| formula | space group | method | average DOS within approximately ±0.2 eV of the Fermi level [states/eV per atom] | G_VRH [GPa] | E_VRH [GPa] | Poisson's ratio (Hill) | aggregate compressional wave velocity V_P [km s⁻¹] | polycrystalline transverse sound velocity [km s⁻¹] |
|---|---|---|---|---|---|---|---|---|
| AlCoSi | P2₁/m | HSE06 | 0.358 | 88.32 | 223.5 | 0.265 | 7.616 | 4.305 |